Formula  Symmetry  Case  Theory  Remark  Result
alpha-Ga2O3  -  vacant Ga lattice site, charge state -3  HSE06  a lower structure may have been missed; this charge state may not be the stable one  distance of the 3 nearest-neighbour O atoms from the vacant lattice site 2.08 angstrom; vacancy–O distance (4th–6th nearest O atoms) 2.22 angstrom
monoclinic HfO2  P21/c  vacancy on O's site, fourfold O site, charge +2  r2SCAN  a lower structure may have been missed; this charge state may not be the stable one  distance from the vacancy site to the 4th closest O atom 2.47 angstrom
ZnInGaO4  R3m  vacant In lattice site, ordered host, defect in charge state -3  HSE06  its small supercell probably lowers the symmetry; a lower structure may have been missed; this charge state may not be the stable one  distance from the vacancy to the nearest O atom 2.42 angstrom; radial distance r from the vacancy to the 2nd to 3rd nearest of its neighbouring O atoms 2.44 angstrom; distance from the vacancy site to the 4th closest O atom 2.46 angstrom; vacancy–O distance (5th–6th nearest O atoms) 2.48 angstrom